Simulation summary

| formula | symmetry | system | theory | remark | surface energy [J/m²] |
|---|---|---|---|---|---|
| Hf-Pt-Cu compound HfPt2Cu | Pmmn, no. 59 | (100) slab, 9.1 Å thick | BEEF-vdW | doubtful: it includes the strain energy of another functional's geometry | 1.54 |